DFT results

With r2SCAN+rVV10 on rev-vdW-DF2 geometries, we obtain for an ordered monolayer of the phosphonic acid C7H9O3P (R-PO(OH)2 → RPO3H* + ½ H2, R = benzyl) on unmodified silver (111) (3.47 molecules/nm², 1 per cell) (remark: this kind of calculation missed its lab check; such changes were mostly too negative) a ΔWF upon coating of -0.50 eV.
Calculations on rock-salt ZnO with 2.08% Hf substitution and 2.08% compensating cation vacancies (both per cation site) (fully relaxed, single Zn46HfO48 SQS) with r2SCAN+rVV10 yield a Zn effective coordination number of 5.9, a mean bond length at Zn sites of 2.125 angstrom, a Hf effective coordination number of 6.0, a mean bond length at Hf sites of 2.080 angstrom, an O effective coordination number of 5.8 and a mean bond length at O sites of 2.125 angstrom.